DFT results

When Ta4Nb4Mo (I4/mmm) is calculated with r²SCAN, the calculated bandgap is 0.00 eV. We ran HSE on ZnSbF5 (C2/c, #15) and found that its calculated bandgap is 5.89 eV. When TlAg2YBr6 (R3, #146) is calculated with HSE, the calculated bandgap is 3.55 eV. We ran HSE on K4AgNp3O12 (Im-3m, #229) and found that its calculated bandgap is 2.35 eV. When Mn3I7Br (P3m1) is calculated with r2SCAN+U+rVV10, the calculated bandgap is 0.00 eV. We ran HSE on Rb2ZnCrS4 (Fddd, #70) and found that its calculated bandgap is 2.35 eV. We ran HSE on BaCr2AsO10 (P-1, #2) and found that its calculated bandgap is 4.08 eV. We ran HSE on ordered Sr0.5Ca0.5AgBi (P3m1, #156) and found that its calculated bandgap is 0.13 eV.